Formula; System; Theory; Remark; Coverage-induced shift of the transition-state energy from its clean-surface value, both relative to the gas phase [eV]
the reaction CH3CH(CH3)OH* → CH3CH(CH3)O* + H* on Ru(0001) precovered with 3.1 Me-amd per nm²; 1.59 nm² cell, Me-amd: N,N'-dimethylacetamidinate; rev-vdW-DF2; "this method missed its lab check on clean surfaces' barriers; it binds differently on the clean surface; the clean surface's cell may differ in width"; 0.55
reaction HCOOH* → HCO* + OH* on Rh(111) precovered with 1.9 (Cp) per nm²; supercell area of 1.57 nm²; rev-vdW-DF2; "this method missed its lab check on clean surfaces' barriers; the clean surface's cell may differ in width"; -0.13